Task: estimate the r²SCAN result for AgSeO4 (C2/c).
Answer: C11 58.6 GPa, C12 11.3 GPa, C13 17.8 GPa, C22 18.6 GPa, C23 18.1 GPa and C33 50.0 GPa

Task: estimate the r2SCAN+rVV10 result for La2SnTe (R-3m).
Answer: C11 85.6 GPa, C12 29.1 GPa, C13 39.0 GPa, C33 73.9 GPa, C44 43.9 GPa and C14 18.4 GPa

Task: estimate the r²SCAN result for Mg7(PO4)2(OH)8 (P21/c).
Answer: C46 -14.9 GPa

Task: estimate the r2SCAN+U result for BaNi(PO4)2 (C2/m).
Answer: C11 129 GPa, C12 50.9 GPa, C13 26.9 GPa, C22 245 GPa, C23 65.0 GPa and C33 138 GPa

Q: What does r²SCAN give for Cs2MgH4 (Pnma)?
A: The C11 is 26.4 GPa, the C12 is 7.1 GPa, the C13 is 7.9 GPa, the C22 is 23.5 GPa, the C23 is 6.1 GPa and the C33 is 22.4 GPa.

Task: estimate the r2SCAN+U result for trirutile Fe2TeO6.
Answer: C11 263 GPa, C12 168 GPa, C13 144 GPa, C33 412 GPa, C44 104 GPa and C66 184 GPa

Q: What does r²SCAN give for HfCu2Zn (Fm-3m)?
A: The C11 is 181 GPa, the C12 is 127 GPa and the C44 is 79.1 GPa.

Q: What does r2SCAN+rVV10 give for Sr3Au4Sb2 (C2/m)?
A: The C46 is -0.3 GPa.

Q: What does r²SCAN give for MoSb2O6 (P-1)?
A: The C11 is 85.7 GPa, the C12 is 25.9 GPa, the C13 is 21.7 GPa, the C22 is 84.0 GPa, the C23 is 26.8 GPa and the C33 is 119 GPa.

Q: What does r2SCAN+U give for NaBaVF6 (P312)?
A: The C11 is 74.2 GPa, the C12 is 42.7 GPa, the C13 is 41.9 GPa, the C33 is 65.6 GPa, the C44 is 31.4 GPa and the C15 is 10.3 GPa.

Q: What does r²SCAN give for La2MnN3 (Immm)?
A: The C11 is 219 GPa, the C12 is 87.5 GPa, the C13 is 90.6 GPa, the C22 is 290 GPa, the C23 is 98.4 GPa and the C33 is 285 GPa.

Task: estimate the r²SCAN result for LaRh2Al5 (Immm).
Answer: C44 41.8 GPa, C55 41.7 GPa and C66 67.0 GPa

Q: What does r²SCAN give for GdTa3O9 (P21/m)?
A: The C44 is 62.5 GPa, the C55 is 120 GPa, the C66 is 78.6 GPa, the C15 is -0.6 GPa, the C25 is 13.7 GPa and the C35 is -3.2 GPa.

Q: What does r2SCAN+rVV10 give for Y6SiTe3S2 (C2/m)?
A: The C11 is 135 GPa, the C12 is 36.5 GPa, the C13 is 53.3 GPa, the C22 is 135 GPa, the C23 is 53.1 GPa and the C33 is 127 GPa.

Q: What does r²SCAN give for Y3AgGeS7 (P63)?
A: The C11 is 115 GPa, the C12 is 38.2 GPa, the C13 is 55.9 GPa, the C33 is 80.3 GPa and the C44 is 37.9 GPa.

Task: estimate the r²SCAN result for K2H2P2O6·2H2O (P21/c).
Answer: C11 47.3 GPa, C12 17.5 GPa, C13 19.0 GPa, C22 53.8 GPa, C23 27.5 GPa and C33 42.7 GPa

Q: What does r²SCAN give for Sr3CuIrO6 (C2/c)?
A: The C11 is 162 GPa, the C12 is 77.0 GPa, the C13 is 89.9 GPa, the C22 is 169 GPa, the C23 is 69.1 GPa and the C33 is 196 GPa.

Task: estimate the r2SCAN+U result for MgMnB2O5 (P-1).
Answer: C11 157 GPa, C12 72.7 GPa, C13 85.7 GPa, C22 253 GPa, C23 105 GPa and C33 259 GPa

Task: estimate the r2SCAN+U result for CoTi2O2(PO4)2 (P21/c).
Answer: C46 6.3 GPa

Task: estimate the r²SCAN result for La3Pd4In7 (C2/m).
Answer: C11 123 GPa, C12 61.9 GPa, C13 58.7 GPa, C22 119 GPa, C23 72.7 GPa and C33 113 GPa

Task: estimate the r²SCAN result for Sr8Mn2FeN8 (C2/m).
Answer: C11 102 GPa, C12 38.5 GPa, C13 39.0 GPa, C22 144 GPa, C23 43.4 GPa and C33 114 GPa

Task: estimate the r²SCAN result for Zr2RhZn3 (R-3m).
Answer: C11 199 GPa, C12 106 GPa, C13 95.6 GPa, C33 221 GPa, C44 78.7 GPa and C14 9.2 GPa

Task: estimate the r²SCAN result for Cr2Rh5Ir (Amm2).
Answer: C11 453 GPa, C12 135 GPa, C13 137 GPa, C22 442 GPa, C23 153 GPa and C33 446 GPa

Task: estimate the r²SCAN result for Cu2InAlSe2S2 (P1).
Answer: C45 0.0 GPa, C46 -0.6 GPa and C56 0.8 GPa

Task: estimate the r²SCAN result for RhPdGa2 (C2/m).
Answer: C44 69.6 GPa, C55 50.5 GPa, C66 43.9 GPa, C15 -17.2 GPa, C25 22.7 GPa and C35 -24.1 GPa

Task: estimate the r²SCAN result for ordered Ba0.5Ca0.5N2 (C2).
Answer: C44 41.4 GPa, C55 38.0 GPa, C66 23.5 GPa, C15 -22.5 GPa, C25 6.6 GPa and C35 -4.1 GPa

Q: What does r2SCAN+U give for LiNiAsO4 (Pnma)?
A: The C11 is 172 GPa, the C12 is 65.8 GPa, the C13 is 60.5 GPa, the C22 is 176 GPa, the C23 is 45.6 GPa and the C33 is 221 GPa.

Q: What does r²SCAN give for CuRhSnSe4 (Imma)?
A: The C11 is 130 GPa, the C12 is 44.0 GPa, the C13 is 59.4 GPa, the C22 is 137 GPa, the C23 is 60.0 GPa and the C33 is 118 GPa.

Task: estimate the r²SCAN result for La2RhAgZn4 (Amm2) (remark: elastically unstable).
Answer: C11 89.5 GPa, C12 77.0 GPa, C13 40.2 GPa, C22 119 GPa, C23 59.3 GPa and C33 128 GPa

Task: estimate the r2SCAN+rVV10 result for Zn2P2S6 (C2/m).
Answer: C44 7.6 GPa, C55 7.9 GPa, C66 43.1 GPa, C15 2.8 GPa, C25 -3.0 GPa and C35 -0.2 GPa

Q: What does r²SCAN give for TiPdZnIn (F-43m)?
A: The C11 is 137 GPa, the C12 is 130 GPa and the C44 is 69.6 GPa.

Task: estimate the r²SCAN result for triclinic bikitaite (LiAlSi2O6·H2O).
Answer: C45 3.1 GPa, C46 -0.7 GPa and C56 -2.1 GPa